Computed values

When the transition state of the gas-phase protolysis Cu(hfac)(vtms) + HI → Cu(vtms)I + Hhfac (singlet path; Hhfac: hexafluoroacetylacetone (enol), hfac: hexafluoroacetylacetonate, vtms: vinyltrimethylsilane, SiC5H12) is calculated with ωB97X-D3(BJ), the length of the forming H–O bond is 1.46 Å and the H–O Mayer bond order (forming bond) is 0.17.
We ran ωB97X-D3(BJ) on the transition state of the gas-phase protolysis Rh(C2H4)2(acac) + PH3 → Rh(C2H4)2(PH2) + Hacac (singlet path; Hacac: acetylacetone (enol), acac: acetylacetonate) and found that its length of the forming H–O bond is 1.26 Å and its H–O Mayer bond order (forming bond) is 0.38.
We ran ωB97X-D3(BJ) on the reactant complex of the gas-phase protolysis Cu(dmap)2 + HCOOH → Cu(HCOO)(dmap) + Hdmap (doublet; Hdmap: 1-dimethylamino-2-propanol, dmap: 1-dimethylamino-2-propoxide) and found that its r_H–O (bond formed during the reaction) is 1.45 Å and its Mayer bond order of the new H–O bond made by the reaction is 0.22.